Q: What does r2SCAN+D3(BJ) give for Zn6Se5S (P31m)?
A: The orientationally averaged effective hole mass (harmonic average) is 0.364 m_0, the highest zone-center phonon frequency of the computed cell is 307.6 cm⁻¹ and the ZnS–ZnSe mixing energy (P63mc endmembers as reference) is 3.128 meV per atom.

Q: What does r2SCAN+rVV10 give for YCrF6 (No. 225) (remark: doubtful)?
A: The orientationally averaged effective hole mass (harmonic average) is 7.422 m_0.

Task: estimate the SG4 result for GePtO4 (No. 109).
Answer: orientationally averaged effective hole mass (harmonic average) 1.800 m_0

Q: What does rVV10 give for Hf2PtSSe5 (No. 156) (remark: doubtful: the gap is so narrow that the bands may be inverted)?
A: The orientationally averaged effective hole mass (harmonic average) is 0.567 m_0.

Task: estimate the rev-vdW-DF2 result for KInSe2 (No. 164).
Answer: orientationally averaged effective hole mass (harmonic average) 0.586 m_0, shear modulus (VRH average) 20.78 GPa, Hill Young's modulus E_H 52.57 GPa, elastic constant C11 70.23 GPa and elastic constant C12 26.96 GPa

Task: estimate the HLE16 result for Ca4AsPO (No. 107).
Answer: orientationally averaged effective hole mass (harmonic average) 0.505 m_0

Task: estimate the MS-PBEl result for Ra2SeF2 (I4/mmm) (remark: doubtful).
Answer: orientationally averaged effective hole mass (harmonic average) 0.939 m_0

Task: estimate the GGA-PBEsol result for NaHTe (No. 11) (remark: doubtful).
Answer: orientationally averaged effective hole mass (harmonic average) 0.589 m_0

Task: estimate the mBJ result for K2Zn2AsSb (No. 187).
Answer: orientationally averaged effective hole mass (harmonic average) 0.213 m_0

Q: What does GGA-PBEsol give for MgGeZn2S2O2 (No. 25)?
A: The orientationally averaged effective hole mass (harmonic average) is 1.123 m_0 and the highest zone-center phonon frequency of the computed cell is 519.5 cm⁻¹.

Q: What does r2SCAN+SOC give for Na2InAlSeS3 (P1) (remark: doubtful)?
A: The orientationally averaged effective hole mass (harmonic average) is 0.774 m_0.

Task: estimate the r²SCAN result for FrRbK2OCl2 (No. 107) (remark: doubtful).
Answer: orientationally averaged effective hole mass (harmonic average) 1.690 m_0